Computed values

the aqueous cleavage of the Si-H bond of Si(GeH3)(SiH3)(OH)-H (a cluster model of SiGe) by F⁻, 3 further explicit waters, etchant at 1 mol/L, associative path by ωB97M-V/SMD//B3LYP-D4 (remark: this method missed its lab check; the change with temperature is unreliable) → Gibbs energy barrier at 80 °C (largest rise from the reactants or any minimum reached first) 94.8 kJ/mol, log10 of the Eyring rate per bond in s⁻¹ (80 °C, 1 mol/L of etchant) -1.2